Crystal	Case	Method	Remark	Stable charge across the gap of amorphous InGa3Zn2O8 [e]
Hf_Ga point defect close to the interface of amorphous HfO2 on amorphous InGa3Zn2O8	distance to interface 1 = 2.8 Å, in a-InGa3Zn2O8, O coordination number 4	HISS	one site in one model; shallow levels aren't counted; includes a wider rearrangement of the stack	1